LC-ωPBE-D3(BJ)/SMD//B3LYP-D4 run on the aqueous cleavage of the Si-N bond of Si(OH)3-NHSi(OH)3 (a cluster model of silicon nitride) by HF with H3O⁺, 3 further explicit waters, etchant at 1 mol/L, its parts already together, associative path (remark: this method missed its lab check; ωB97M-V's Si-N barriers are far below those from measured etch rates) finished: ΔG‡ at 25 °C (maximum rise in G from the reactants or any prior minimum) = 31.2 kJ mol⁻¹, log₁₀(k_TST/s⁻¹) per bond (25 °C, [preassociated etchant] = 1 M) = 7.3
PBE0-D3(BJ)/SMD//B3LYP-D4 run on Ga–As bond oxidation in GaCl₂(H₂O)-AsH₂ (GaAs cluster model) by aqueous H₂O₂, 3 additional explicit water molecules, 1 M etchant, stepwise oxidation, alternative to the lowest pathway found (remark: this method missed its lab check; the metal has fewer neighbors than in many solids, so may react far more easily than its film; the metal may hold too few waters; ωB97M-V's barriers on metals are below measured ones) finished: ΔG‡ at 25 °C (maximum rise in G from the reactants or any prior minimum) = 78.1 kJ mol⁻¹
ωB97M-V/C-PCM//B3LYP-D4 run on aqueous cleavage of the Si-Si bond of SiH-Si across the dimer of a nine-atom cage cut from Si(100) and capped with H (a cluster model of silicon) by HF, 3 extra explicit H2O, [etchant] = 1 M, direct route, no adduct (remark: this method missed its lab check; rough, as its top isn't a saddle) finished: ΔG‡ at 25 °C (maximum rise in G from the reactants or any prior minimum) = 109.8 kJ mol⁻¹, log₁₀(k_TST/s⁻¹) per bond (25 °C, [etchant] = 1 M) = -6.4
r2SCAN-D4/SMD//B3LYP-D4 run on H₃PO₄-aided aqueous reaction of water with the SiO₂ model cluster Si(OH)₃-OSiH₃ that breaks the Si–O bond, associative pathway, 3 additional explicit waters, etchant concentration 1 mol/L (remark: this method missed its lab check) finished: ΔG‡ at 25 °C (maximum rise in G from the reactants or any prior minimum) = 73.7 kJ mol⁻¹, log₁₀(k_TST/s⁻¹) per bond (25 °C, [etchant] = 1 M) = -0.1
LC-ωPBE-D3(BJ)/SMD//B3LYP-D4 run on aqueous cleavage of the Ga-O bond of Ga(OH)2(H2O)-OSn(OH)3 (a cluster model of an oxide of In, Ga, Zn or Sn, such as IGZO or ITO) by HF2⁻, 3 additional explicit water molecules, 1 M etchant, pathway in which the metal first binds the incoming group (remark: this method missed its lab check; the metal has fewer neighbors than in many solids, so may react far more easily than its film; the metal may hold too few waters; ωB97M-V's barriers on metals are below measured ones; forms with a further bridge, which can be much lower, were left out) finished: ΔG‡ at 25 °C (maximum rise in G from the reactants or any prior minimum) = 18.8 kJ mol⁻¹, log₁₀(k_TST/s⁻¹) per bond (25 °C, [etchant] = 1 M) = 9.5
r2SCAN-D4/SMD//B3LYP-D4 run on wet-etch step in which HF in water breaks the Sc-N bond of the ScN cluster model Sc(OH)₂(H₂O)-NHSc(OH)₂(H₂O), 3 additional explicit water molecules, 1 M etchant, pathway in which the metal first binds the incoming group (remark: this method missed its lab check; the metal has fewer neighbors than in many solids, so may react far more easily than its film; the metal may hold too few waters; ωB97M-V's barriers on metals are below measured ones; forms with a further bridge, which can be much lower, were left out) finished: ΔG‡ at 25 °C (maximum rise in G from the reactants or any prior minimum) = 56.5 kJ mol⁻¹, log₁₀(k_TST/s⁻¹) per bond (25 °C, [etchant] = 1 M) = 2.9
ωB97M-V/C-PCM//B3LYP-D4 run on Si(OSiH₃)₂(CH₃)–OSiH₃ + OH⁻(aq) (Si–O cleavage, low-k SiCOH cluster model), associative pathway, 3 additional explicit waters, etchant concentration 1 mol/L (remark: this method missed its lab check) finished: ΔG‡ at 25 °C (maximum rise in G from the reactants or any prior minimum) = 54.4 kJ mol⁻¹, log₁₀(k_TST/s⁻¹) per bond (25 °C, [etchant] = 1 M) = 3.3
LC-ωPBE-D3(BJ)/SMD//B3LYP-D4 run on Si-Si bond cleavage in SiH₂(OH)-SiH(SiH₃)₂ (a cluster model of silicon) by OH⁻ in aqueous solution, 3 extra explicit H2O, [etchant] = 1 M, direct route, no adduct (remark: this method missed its lab check) finished: ΔG‡ at 25 °C (maximum rise in G from the reactants or any prior minimum) = 74.9 kJ mol⁻¹, log₁₀(k_TST/s⁻¹) per bond (25 °C, [etchant] = 1 M) = -0.3
LC-ωPBE-D3(BJ)/SMD//B3LYP-D4 run on aqueous etching reaction in which HF acts with HCl to split the Si–N bond of Si(NH₂)₂F-NHSiH₃ (a model cluster for Si3N4), 3 additional explicit water molecules, 1 M preassociated etchant, associative pathway (remark: this method missed its lab check; probably overstates the barrier, as another protonated group would leave first; ωB97M-V's Si-N barriers are far below those from measured etch rates) finished: ΔG‡ at 25 °C (maximum rise in G from the reactants or any prior minimum) = 39.0 kJ mol⁻¹, log₁₀(k_TST/s⁻¹) per bond (25 °C, [preassociated etchant] = 1 M) = 6.0
ωB97M-V/SMD//B3LYP-D4 run on wet-etch step in which aqueous OH⁻ cleaves the SiC or SiCO model cluster Si(OH)F₂-CH₂SiH₃ at the Si-C bond, associative pathway, 3 additional explicit waters, etchant concentration 1 mol/L (remark: this method missed its lab check) finished: ΔG‡ at 25 °C (maximum rise in G from the reactants or any prior minimum) = 127.6 kJ mol⁻¹, log₁₀(k_TST/s⁻¹) per bond (25 °C, [etchant] = 1 M) = -9.6, log_10 of the second-order transition-state theory rate constant per bond in M⁻¹ s⁻¹ (25 °C, dilute limit) = -2.9
LC-ωPBE-D3(BJ)/SMD//B3LYP-D4 run on NH₃-aided aqueous reaction of water with the SnO₂ model cluster Sn(OH)₃-OSn(OH)₃ that breaks the Sn–O bond, reactants plus 3 explicit H2O, etchant conc. 1 M, hydrolysis route (remark: this method missed its lab check; the metal has fewer neighbors than in many solids, so may react far more easily than its film; the metal may hold too few waters; ωB97M-V's barriers on metals are below measured ones; forms with a further bridge, which can be much lower, were left out) finished: ΔG‡ at 25 °C (maximum rise in G from the reactants or any prior minimum) = 41.3 kJ mol⁻¹, log₁₀(k_TST/s⁻¹) per bond (25 °C, [etchant] = 1 M) = 5.6
r2SCAN-D4/SMD//B3LYP-D4 run on the aqueous cleavage of the Si-P bond of SiH2(OH)-PH2 (a cluster model of phosphorus-doped silicon) by water, 3 further explicit waters, in pure water, associative path (remark: this method missed its lab check) finished: ΔG‡ at 25 °C (maximum rise in G from the reactants or any prior minimum) = 82.8 kJ mol⁻¹, log10 of the pseudo-first-order Eyring rate constant per bond in s⁻¹ at 25 °C in pure water = -1.7
LC-ωPBE-D3(BJ)/SMD//B3LYP-D4 run on Ge-Si bond rupture by the HF₂⁻ anion in aqueous media for the native-oxide-capped SiGe cluster model Ge(OSiH₃)(SiH₃)₂-SiH₃, 3 additional explicit water molecules, 1 M etchant, direct pathway without an adduct, not the lowest path found (remark: this method missed its lab check; ωB97M-V's barriers for Ge and SiGe are far above those from measured etch rates) finished: ΔG‡ at 25 °C (maximum rise in G from the reactants or any prior minimum) = 167.6 kJ mol⁻¹
r2SCAN-D4/SMD//B3LYP-D4 run on Si–O bond cleavage in Si(OSiH₃)F₂-OSiH₃ (a cluster model of SiO₂) by HF₂⁻ in aqueous solution, associative pathway, second alternative to the lowest one located, 3 additional explicit waters, etchant concentration 1 mol/L (remark: this method missed its lab check) finished: ΔG‡ at 25 °C (maximum rise in G from the reactants or any prior minimum) = 23.2 kJ mol⁻¹
DLPNO-CCSD(T)/CBS//B3LYP-D4 plus ωB97M-V/SMD solvation run on aqueous-phase Si–C bond cleavage by H2O in a Si(CH₃)₂(OH)-CH₃ cluster model of low-k organosilicate glass, 3 further explicit waters, in pure water, dissociative path (remark: this method missed its lab check) finished: ΔG‡ at 25 °C (maximum rise in G from the reactants or any prior minimum) = 217.9 kJ mol⁻¹, log10 of the pseudo-first-order Eyring rate constant per bond in s⁻¹ at 25 °C in pure water = -25.4
PBE0-D3(BJ)/SMD//B3LYP-D4 run on the aqueous cleavage of the Si-N bond of Si(NHSiH3)F2-NHSiH3 (a cluster model of silicon nitride) by HF with H3O⁺, 3 further explicit waters, etchant at 1 mol/L, its parts already together, an alternative to the lowest path found, associative path (remark: this method missed its lab check; ωB97M-V's Si-N barriers are far below those from measured etch rates) finished: ΔG‡ at 25 °C (maximum rise in G from the reactants or any prior minimum) = 49.8 kJ mol⁻¹
r2SCAN-D4/SMD//B3LYP-D4 run on aqueous oxidation of the Si-H bond of Si(OSiH3)3-H (a cluster model of silicon's native oxide) by HOCl, extra explicit H2O: 3, etchant: 1 mol/L, reaction type: multistep oxidation (remark: this method missed its lab check) finished: ΔG‡ at 25 °C (maximum rise in G from the reactants or any prior minimum) = 68.9 kJ mol⁻¹, log₁₀(k_TST/s⁻¹) per bond (25 °C, [etchant] = 1 M) = 0.7
LC-ωPBE-D3(BJ)/SMD//B3LYP-D4 run on Si–O bond cleavage in SiF₃-OSi(OH)F₂ (a cluster model of SiO₂) by HF₂⁻ in aqueous solution, associative pathway, 3 additional explicit waters, etchant concentration 1 mol/L (remark: this method missed its lab check) finished: ΔG‡ at 25 °C (maximum rise in G from the reactants or any prior minimum) = 20.1 kJ mol⁻¹, log₁₀(k_TST/s⁻¹) per bond (25 °C, [etchant] = 1 M) = 9.3
LC-ωPBE-D3(BJ)/SMD//B3LYP-D4 run on aqueous oxidation of the Si-Si bond of SiH2(OH)-SiH2BH3⁻ (a cluster model of boron-doped silicon) by HO2⁻, extra explicit H2O: 3, etchant: 1 mol/L, reaction type: multistep oxidation (remark: this method missed its lab check; continuum solvation is poor at so high a charge) finished: ΔG‡ at 25 °C (maximum rise in G from the reactants or any prior minimum) = 78.3 kJ mol⁻¹, log₁₀(k_TST/s⁻¹) per bond (25 °C, [etchant] = 1 M) = -0.9
ωB97M-V/C-PCM//B3LYP-D4 run on Si–N scission reaction between F⁻ and a water-solvated silicon nitride cluster (Si(OH)F₂-NHSiH₃), 3 additional explicit waters, etchant concentration 1 mol/L, associative mechanism, alternative to the lowest-energy path located (remark: this method missed its lab check; ωB97M-V's Si-N barriers are far below those from measured etch rates) finished: ΔG‡ at 25 °C (maximum rise in G from the reactants or any prior minimum) = 66.4 kJ mol⁻¹
ωB97M-V/C-PCM//B3LYP-D4 run on breaking of the Si–N bond by two molecules of aqueous HF in a Si(NH₂)₃-NHSiH₃ cluster representing silicon nitride, 3 additional explicit water molecules, 1 M preassociated etchant, associative pathway (remark: this method missed its lab check; probably overstates the barrier, as another protonated group would leave first; ωB97M-V's Si-N barriers are far below those from measured etch rates) finished: ΔG‡ at 25 °C (maximum rise in G from the reactants or any prior minimum) = 42.7 kJ mol⁻¹, log₁₀(k_TST/s⁻¹) per bond (25 °C, [preassociated etchant] = 1 M) = 5.3
LC-ωPBE-D3(BJ)/SMD//B3LYP-D4 run on the aqueous cleavage of the Si-Si bond of Si(GeH3)2(OH)-SiH3 (a cluster model of SiGe) by HF, 3 further explicit waters, etchant at 1 mol/L, an alternative to the lowest path found, associative path (remark: this method missed its lab check) finished: ΔG‡ at 25 °C (maximum rise in G from the reactants or any prior minimum) = 111.2 kJ mol⁻¹
PBE0-D3(BJ)/SMD//B3LYP-D4 run on wet-etch step in which HF in water breaks the Y-O bond of the Y₂O₃ cluster model YF₂(H₂O)-OY(OH)₂(H₂O), 3 additional explicit water molecules, 1 M etchant, pathway in which the metal first binds the incoming group (remark: this method missed its lab check; the metal has fewer neighbors than in many solids, so may react far more easily than its film; the metal may hold too few waters; ωB97M-V's barriers on metals are below measured ones; forms with a further bridge, which can be much lower, were left out) finished: ΔG‡ at 25 °C (maximum rise in G from the reactants or any prior minimum) = 37.3 kJ mol⁻¹, log₁₀(k_TST/s⁻¹) per bond (25 °C, [etchant] = 1 M) = 6.3
r2SCAN-D4/SMD//B3LYP-D4 run on the aqueous cleavage of the Si-O bond of Si(OH)3-OSiH3 (a cluster model of SiO2) by HF, no further explicit waters, etchant at 1 mol/L, associative path (remark: this method missed its lab check) finished: ΔG‡ at 25 °C (maximum rise in G from the reactants or any prior minimum) = 89.9 kJ mol⁻¹, log₁₀(k_TST/s⁻¹) per bond (25 °C, [etchant] = 1 M) = -3.0
LC-ωPBE-D3(BJ)/SMD//B3LYP-D4 run on the aqueous cleavage of the Sn-O bond of Sn(OH)3-OZn(OH)(H2O)2 (a cluster model of an oxide of In, Ga, Zn or Sn, such as IGZO or ITO) by HF2⁻, 3 further explicit waters, etchant at 1 mol/L, a path on which the metal first binds the new group (remark: this method missed its lab check; the metal has fewer neighbors than in many solids, so may react far more easily than its film; the metal may hold too few waters; ωB97M-V's barriers on metals are below measured ones; forms with a further bridge, which can be much lower, were left out) finished: maximum Gibbs energy rise from the reactants or any on- or off-path minimum to a later transition state at 25 °C = 65.1 kJ mol⁻¹, log₁₀(k_TST/s⁻¹) per bond (25 °C, [etchant] = 1 M) = 1.4
PBE0-D3(BJ)/SMD//B3LYP-D4 run on the aqueous cleavage of the Si-Cl bond of Si(OH)3-Cl by water (helped by HF), 3 further explicit waters, etchant at 1 mol/L, direct path with no adduct (remark: this method missed its lab check) finished: ΔG‡ at 25 °C (maximum rise in G from the reactants or any prior minimum) = 53.9 kJ mol⁻¹, log₁₀(k_TST/s⁻¹) per bond (25 °C, [etchant] = 1 M) = 3.4
PBE0-D3(BJ)/SMD//B3LYP-D4 run on the aqueous cleavage of the Ga-Sb bond of GaCl2(H2O)-SbH2 (a cluster model of GaSb) by acid hydrolysis with H3O⁺, 3 further explicit waters, etchant at 1 mol/L, hydrolysis (remark: this method missed its lab check; the metal has fewer neighbors than in many solids, so may react far more easily than its film; the metal may hold too few waters; ωB97M-V's barriers on metals are below measured ones) finished: ΔG‡ at 25 °C (maximum rise in G from the reactants or any prior minimum) = 78.0 kJ mol⁻¹, log₁₀(k_TST/s⁻¹) per bond (25 °C, [etchant] = 1 M) = -0.9
ωB97M-V/SMD//B3LYP-D4 run on the aqueous cleavage of the Si-Si bond of Si(OH)2F-SiH3 (a cluster model of silicon) by HF2⁻, 3 further explicit waters, etchant at 1 mol/L, associative path (remark: this method missed its lab check) finished: ΔG‡ at 25 °C (maximum rise in G from the reactants or any prior minimum) = 62.3 kJ mol⁻¹, log₁₀(k_TST/s⁻¹) per bond (25 °C, [etchant] = 1 M) = 1.9, log_10 of the second-order transition-state theory rate constant per bond in M⁻¹ s⁻¹ (25 °C, dilute limit) = 1.9
ωB97M-V/SMD//B3LYP-D4 run on reaction of H₂PO₄⁻ with the SiGe oxide model cluster Ge(OH)₃-OSiH₃ in water that breaks the Ge–O bond, 3 additional explicit waters, etchant concentration 1 mol/L, associative mechanism, alternative to the lowest-energy path located (remark: this method missed its lab check) finished: ΔG‡ at 25 °C (maximum rise in G from the reactants or any prior minimum) = 35.2 kJ mol⁻¹
ωB97M-V/SMD//B3LYP-D4 run on Si-O bond breaking by F⁻ in the water-solvated Si(CH₃)₂(OH)-OSiH₃ cluster model of a low-dielectric-constant organosilicate, associative pathway, 3 additional explicit waters, etchant concentration 1 mol/L (remark: this method missed its lab check) finished: ΔG‡ at 25 °C (maximum rise in G from the reactants or any prior minimum) = 77.4 kJ mol⁻¹, log₁₀(k_TST/s⁻¹) per bond (25 °C, [etchant] = 1 M) = -0.8, log_10 of the second-order transition-state theory rate constant per bond in M⁻¹ s⁻¹ (25 °C, dilute limit) = -0.8
PBE0-D3(BJ)/SMD//B3LYP-D4 run on Ge–Ge oxidation in GeH₂(GeH₃)–GeH₃ (Ge cluster model) by ClO⁻(aq), extra explicit H2O: 3, etchant: 1 mol/L, mechanism: one-step oxidation (remark: this method missed its lab check; ωB97M-V's barriers for Ge and SiGe are far above those from measured etch rates) finished: ΔG‡ at 25 °C (maximum rise in G from the reactants or any prior minimum) = 113.7 kJ mol⁻¹, log₁₀(k_TST/s⁻¹) per bond (25 °C, [etchant] = 1 M) = -7.1
ωB97M-V/C-PCM//B3LYP-D4 run on attack of aqueous F⁻ that breaks the Si–Si bond of the SiGe cluster model Si(GeH₃)(SiH₃)(OH)-SiH₃, associative pathway, 3 additional explicit waters, etchant concentration 1 mol/L (remark: this method missed its lab check) finished: ΔG‡ at 25 °C (maximum rise in G from the reactants or any prior minimum) = 58.1 kJ mol⁻¹, log₁₀(k_TST/s⁻¹) per bond (25 °C, [etchant] = 1 M) = 2.6